Calculations on Pnma YCuS2(100) on P63/mmc BaAgSb(10-12) with r²SCAN+rVV10 with HSE06 band edges yield a ΔEv (YCuS2 relative to BaAgSb) of -2.16 eV and a ΔEc (YCuS2 relative to BaAgSb) of 0.14 eV.